Ni5AgSe (P4/mmm) by SevenNet-0 (machine-learned potential) (remark: without LO-TO splitting) -> highest phonon wavenumber at q = 0 (without LO–TO splitting) 238 cm^-1
C₂₂H₂₅Br₂NO₂S₂Sn (P-1) by rVV10 (remark: without LO-TO splitting) -> highest phonon wavenumber at q = 0 (without LO–TO splitting) 3136 cm^-1
Mg₃PtAg₂ (P4/mmm) by SevenNet-0 (machine-learned potential) (remark: without LO-TO splitting) -> highest phonon wavenumber at q = 0 (without LO–TO splitting) 281 cm^-1
gray arsenic, -2% uniaxial strain along [1-100] by PET-OMAD-S+D3(BJ) (machine-learned potential) (remark: doubtful: it relaxed to a cell whose proportions differ from the given one's by over 8%; without LO-TO splitting) -> highest phonon wavenumber at q = 0 (without LO–TO splitting) 228 cm^-1 [experimental value: unstrained As (R-3m): highest zone-centre phonon 257 cm⁻¹ (A1g mode, crystalline arsenic, Raman)]